Computed values

At the PBEsol + dilute-defect thermodynamics level, AuAl2 (Fm-3m) (off-stoichiometric, +0.2 at.% Al) (remark: the same calculation in r2SCAN missed its lab check on diffusion in compounds; a lower path may exist) shows an effective diffusion activation energy at 300 °C, divacancy mechanism, including formation and migration terms of 3.86 eV.